First-principles data

Task: estimate the PBEsol+DMFT result for FeAlF$_6$ (space group #163).
Answer: largest lasting moment of a d shell in the paramagnet 4.814 μB and largest instantaneous moment of a d shell 4.831 μB

Q: What does r2SCAN give for Hf$_3$Ti$_5$Co$_4$Au$_4$ (space group #8)?
A: The mean distance from Hf to its 6 nearest neighbours is 2.699 Å and the mean distance from Ti to its 6 nearest neighbours is 2.673 Å.

Task: estimate the PBEsol result for MgZrPdZn (space group F-43m).
Answer: volume 16.9 Å³/atom

Q: What does PBEsol give for HfTi$_4$C$_2$N$_3$ (space group #12)?
A: The energy of formation is -1.54 eV/atom.

Q: What does r2SCAN+rVV10 give for a (100)-oriented surface of Y$_4$ZnGa$_3$ (space group #44) (9.9-Å-thick slab)?
A: The work function is 3.30 eV.

Task: estimate the PBEsol+U result for a neutral vacancy on the Sb sublattice in Cs$_2$K$_2$ZnSb$_2$ (space group #166) (28-atom supercell) (remark: doubtful: the moment doesn't fit the electron count, so bands are partly filled on this k-mesh).
Answer: net spin moment of the cell 0.750 μB and largest spin moment on one atom 0.009 μB

Task: estimate the PBEsol result for Cu on the Mg site in MgCd$_2$HgS$_4$ (space group #121) (1 out of 4).
Answer: substitution energy 2.92 eV

Q: What does r2SCAN give for Ta$_3$Mn (space group #123)?
A: The density of states within about 0.2 eV of the Fermi level is 0.595 states/eV per atom and the mean Fermi velocity is 5.935 10⁵ m/s.